DFT results

Formula  Space group  Functional  Electron effective mass [m_e]
S2Se4Sn3  Cm  r2SCAN+rVV10  0.30